Computed values

[DFT-r2SCAN] amorphous InGaZnO4 cooled from the melt at 270 K/ps, 12 O atoms (those within 4 Å of the defect) at interstitial H (charge -1; as H on metal; nearest metals Zn at 1.7 Å, In at 1.8 Å, Ga at 2.5 Å, Zn at 3.3 Å and Zn at 3.3 Å) (remark: not checked against measurements; a learned potential made the glass; usually not the lowest form at this charge; without the cell's charged background, about 0.2 eV higher per unit of positive charge): mean O 1s binding energy shift in the initial-state approximation, relative to the same atoms without the defect = 0.06 eV